Calculated properties

Formula & Symmetry & Case & Theory & Theoretical VBM–CBM gap [eV] \\
\hline
Ru4AlGe5 & Amm2 & - & DFT-r2SCAN & 0.00 \\
ZrGe$_{2}$O$_{6}$ & - & thin film exposing the (10$\bar{1}$1) face, ~12 Å thick, indexed on the ordered crystal's axes, outermost O replaced by Se & HSEsol+SOC & 3.44 \\
IrRh2Co4 & C2/m & (100) surface, 12.7 Å film & DFT (LDA) & 0.00 \\
VBiO$_{3}$ & Pnma, no. 62 & - & LDA+U & 1.25 \\
La4Pd2Ag5 & P2/m & (001) surface, 8.9 Å film & DFT-r2SCAN & 0.00 \\
HfPtNiZn & I$\bar{4}$m2, no. 119 & (100) facet, slab thickness = 9.9 Å & DFT-r2SCAN & 0.00 \\
Ru$_{2}$IrSi$_{3}$ & P4/mmm, no. 123 & (101) facet, slab thickness = 5.6 Å & HSEsol & 0.00 \\
Cs$_{2}$LiSb & Cmcm, no. 63 & - & DFT-HSE06 & 1.48 \\